Computed values

crystal  case  functional  mean distance from F to 3 Ga neighbours (for the defect's F) [Å]  net spin moment [μB]
hexagonal gallium mononitride  pair made of germanium substituting for gallium and fluorine substituting for nitrogen (Ge_Ga–F_N), defect charge +1, Cs point symmetry  r2SCAN meta-GGA  2.032  0